transition-state theory on rev-vdW-DF2//r²SCAN+rVV10 predicts that the reaction [C2H3O2]* + HfCp2Me2 → Me* + [C2H3O2]Hf(C5H5)2Me* (HfCp2Me2 = bis(cyclopentadienyl)dimethylhafnium) at a full inhibitor layer of acetic acid (bound by AcOH → C2H3O2* + ½ H2; 6.7 per nm²) on bare Cu(111) slab (1.48 nm² surface unit cell, gas-phase pressure of 10 Pa) (remark: not checked against measurements; a product has no bond to the surface, and might desorb; with estimated vibrations) has a log10 of the reverse rate constant in s⁻¹ (250 °C) of -8.2. transition-state theory on r²SCAN+rVV10 gives the reaction [C6H6N]* + Si2Cl6 → Cl* + [C6H6N]Si(SiCl3)Cl2 at a full inhibitor layer of aniline (bound by aniline → C6H6N* + ½ H2; 4.5 per nm²) on bare TiN(100) (1.78 nm² cell, gas at 10 Pa) (remark: not checked against measurements; a higher saddle may lie on the way; its electronic state is in doubt; other bonds change too; with estimated vibrations) a log10 of the reverse rate constant in s⁻¹ (400 °C) of -8.4. transition-state theory on rev-vdW-DF2//r²SCAN+rVV10 gives the reaction HfCp(NMe2)3 → C11H22HfN3* + H* (by C-H scission, on the surface's metal atoms; HfCp(NMe2)3 = (cyclopentadienyl)tris(dimethylamido)hafnium) on clean distorted cubic-phase TaN(100) (1.54 nm² surface unit cell, gas-phase pressure of 10 Pa) (remark: this method missed its lab check on sticking probabilities; a structure isn't fully relaxed; its electronic state is in doubt; the ideal slab's distortion is peculiar to this cell; with estimated vibrations) a log10 of the reverse rate constant in s⁻¹ (250 °C) of -2.5 and a log10 of the reaction probability per collision (250 °C) of 0.0. transition-state theory on HSE06-D3(BJ)//r²SCAN+rVV10 gives the reaction O-H* + MoO2(acac)2 → O-MoO2(acac)* + Hacac (MoO2(acac)2 = bis(acetylacetonato)dioxomolybdenum) at a full inhibitor layer of acetylacetone (enol) (bound by Hacac + OH* → C5H7O2* + H2O; 3.6 per nm²) on amorphous Al2O3 with 7.2 OH/nm² (1.11 nm² surface unit cell, gas-phase pressure of 10 Pa) (remark: not checked against measurements; one patch of a glass that a learned potential made; the slab has a lower form; with estimated vibrations) a log10 of the reverse rate constant in s⁻¹ (250 °C) of -8.3 and a log10 of the reaction probability per collision (250 °C) of -27.0. transition-state theory on r²SCAN+rVV10 gives the reaction C12H28NSi* → CH2* + C11H26NSi* at a full inhibitor layer of (dimethylamino)dimethyl(octyl)silane (bound by SiMe2(nOct)(NMe2) → SiC12H28N* + ½ H2; 1.9 per nm²) on bare Ru(0001) slab (surface cell area 1.57 nm²) (remark: this method missed its lab check on layers' densities and losses; some of the layer's molecules broke further as it was packed; the products may lie far above their lowest places; the reference surface relaxed to a lower form; with estimated vibrations) a log10 of the reverse rate constant in s⁻¹ (250 °C) of 10.0. transition-state theory on r²SCAN+rVV10 predicts that the reaction C2H6Si* → CH3* + CH3Si* at a full inhibitor layer of dichlorodimethylsilane (bound by SiMe2Cl2 → SiC2H6* + 2 Cl*; 2.0 per nm²) on bare W(110) slab (surface cell area 1.48 nm²) (remark: this method missed its lab check on layers' densities and losses; other bonds change too; the products may lie far above their lowest places; with estimated vibrations) has a log10 of the reverse rate constant in s⁻¹ (250 °C) of 7.7. transition-state theory on r²SCAN+rVV10 gives the reaction MoCl5 → MoCl5* (between the inhibitors) at a full inhibitor layer of hexanethiol (bound by HexSH → C6H13S* + ½ H2; 5.9 per nm²), less one molecule per cell, on bare Mo(110) (1.54 nm² cell, gas at 10 Pa) (remark: not checked against measurements; from a constrained structure, not a true saddle; the inhibitors move aside, over an unknown barrier; the reference layer relaxed to a lower form; the top may be a constrained point on the way into the layer; with estimated vibrations) a log10 of the reverse rate constant in s⁻¹ (400 °C) of -8.2 and a log10 of the reaction probability per collision (400 °C) of 0.0.